Computed values

NbSnSe4, two-dimensional crystal, biaxial in-plane strain ε = +2%; r²SCAN; work function Φ: 5.6 eV
InSeBr (indium selenide bromide) (P3m1, #156); r2SCAN+D3(BJ); E_form: -0.9 eV per atom
ZnCd4Se5 (I-4); PBEsol (remark: without LO-TO splitting); maximum zone-center phonon frequency (no LO-TO splitting): 207 cm-1
Sr3Mg2Ag2Bi4 (P-3m1, #164); r²SCAN; computed bandgap energy: 0.0 eV
SnGe3Pb10 (R3m); HSE06; density of states within about 0.4 eV of the Fermi energy: 0.213 states/eV per atom
ordered Mg1.5Zn0.5SnO3 (P4mm, #99), under 4.5 GPa pressure; r2SCAN+D3(BJ) (remark: doubtful); average electron effective mass: 0.64 m0
NbMnGa (P63/mmc, #194); r²SCAN (remark: doubtful); volume per atom: 15 Å^3/atom
MgIr2Ga2 (P4/mbm); vdW-DF2 (remark: doubtful: it includes the strain energy of another functional's geometry); E_form: -0.2 eV per atom
FeAg3F7 (Cmmm, #65); TPSS; density of states within about 0.4 eV of the Fermi energy: 0.452 states/eV per atom; spin polarization near the Fermi level: 43.26 %; largest on-site spin moment: 4.107 μB
Mn3CoNi4 (P4/mmm, #123), biaxially strained by -1.5% in the (001) plane; PBEsol; cell length a: 2.388 Å; unit-cell edge length c: 14.49 Å; calculated density: 9.212 g/cm^3; nearest-neighbor distance averaged over all atoms: 2.388 Å; minimum distance from Co to its nearest neighbors: 2.388 Å; longest Co bond length in the first coordination shell: 2.472 Å
Mo7Ru (Im-3m, #229), lattice fixed to that of V7Ru; HISS; density of states within about 0.2 eV of the Fermi energy: 0.657 states/eV per atom; shear modulus (VRH average): 217.8 GPa; polycrystalline Young's modulus (Hill): 578.3 GPa; single-crystal elastic constant C11: 859.4 GPa; single-crystal elastic constant C12: 409.4 GPa; single-crystal elastic constant C44: 213.1 GPa
PdNiIn2Bi (P3m1, #156); PET-OMat-S (machine-learned potential); K0: 73 GPa
C3H6O (P21/c, #14), under 6 GPa pressure; HSE06+D3(BJ); computed bandgap energy: 5.2 eV
Nb2Pd3Ag (P4mm, #99); LDA; volume per atom: 16 Å^3/atom
CsRbZnH4 (Cmcm, #63); PET-OMat-S (machine-learned potential); volume per atom: 18 Å^3/atom
Ni2Au (P-3m1, #164); r2SCAN-L; E_form: 0.2 eV per atom
ordered Ga0.8Al0.2P0.6As0.4 (Imm2, #44); r²SCAN; cell length a: 3.921 Å; cell parameter along the b axis: 19.59 Å; unit-cell edge length c: 5.536 Å; calculated density: 4.285 g/cm^3; nearest-neighbor distance averaged over all atoms: 2.379 Å
Ta3Ti2W3 (Immm), +1.6% uniaxial strain along [001]; r2SCAN+SOC; density of states within about 0.2 eV of the Fermi energy: 0.968 states/eV per atom
Sr2MgSe3 (P-3m1, #164); PBEsol; ΘD (elastic): 277.2 K
Pb7SnS6Se2 (C2/m, #12), biaxially strained by -1.5% in the (100) plane; r²SCAN; strain energy per atom: 3.270 meV per atom; average in-plane stress (tensile positive): -1.264 GPa
Mg3ZnV2O8 (R-3m), +1.2% uniaxial strain along [0001]; r²SCAN; cell length a: 5.899 Å; unit-cell edge length c: 14.52 Å; calculated density: 4.191 g/cm^3; nearest-neighbor distance averaged over all atoms: 1.894 Å; minimum distance from Zn to its nearest neighbors: 2.097 Å; longest Zn bond length in the first coordination shell: 2.097 Å
Hg3AsCl2Br (Pm, #6); B3LYP; computed bandgap energy: 1.3 eV
ordered Ti0.75Hf0.25S0.25Se1.75 (Cm, #8), lattice fixed to that of Sn3HfSSe7; r2SCAN+rVV10; nearest-neighbor distance averaged over all atoms: 2.554 Å; average distance from the Ti site to its 6 nearest neighbors: 2.609 Å
Ag2Te3 (Immm, #71); PBEsol; E_form: 0.1 eV per atom